Q: What does PBE+U give for Rb2CoF5 [C2/m, monoclinic]?
A: The volume per atom is 17 Å³/atom.